Simulation summary

* amorphous-phase Ta3N5, reaction Ta-N + HCl → Ta-Cl + H-N of one molecule with one Ta-N bond, at one 2.06 Å bond picked as typical, with the attacked Ta bonded to 5 N, and the leaving N to 4 Ta at angles of 100°, 112° and 134° to the bond, before the molecule comes: r2SCAN+rVV10 (remark: a learned potential made the glass) Bader charge of the attacked Ta 2.57 e, Bader charge of the leaving N -1.61 e